crystal & case & method & remark & result \\
\hline
near-interface In_P in the pseudomorphic In0.5Ga0.5As/InP(001) heterostructure & distance from interface 1 into InP = 2.1 Å, 4 bonds to In & HSE06 & one site in one model; one charge is only metastable; this method missed its lab check & +2/+1 trap level above the In0.5Ga0.5As valence band edge -0.15 eV; (+2/+1) charge transition level below the CBM of In0.5Ga0.5As 0.66 eV; +2/+1 trap level above the InP valence band edge 0.31 eV; (+2/+1) charge transition level below the CBM of InP 1.01 eV; -1/-2 trap level above the In0.5Ga0.5As valence band edge 0.89 eV; (-1/-2) charge transition level below the CBM of In0.5Ga0.5As -0.38 eV \\
N at a regular As–As bond near the interface of Al2O3 on In0.5Ga0.5As(001) with an As-terminated surface & 1.2 Å below the upper Al2O3/As-terminated In0.5Ga0.5As(001) interface (interface 1), in the In0.5Ga0.5As & r2SCAN & one site in one model; includes a wider rearrangement of the stack; the same calculation in HSE06 missed its lab check & +1/-1 trap level above the In0.5Ga0.5As valence band edge 0.00 eV \\